Calculated properties

Within r2SCAN+rVV10, Cd adatom on free-standing 1H-WS2 monolayer with a WS_3 vacancy cut from the upper face, one W removed with three of its S neighbours (activated state for permeation through the membrane) is found to have a sheet distortion energy (E_dist) of 1.58 eV.
Within r2SCAN+rVV10, one Sc atom on unsupported 1T-PtSe2 monolayer with one missing Pt atom (activated state for permeation through the membrane) is found to have a sheet distortion energy (E_dist) of 1.97 eV.
one V atom on a free-standing octahedral (1T) TiS2 monolayer missing one S atom from its upper face (activated state for permeation through the membrane) was studied in r2SCAN+rVV10, where its sheet distortion energy (E_dist) equals 3.51 eV.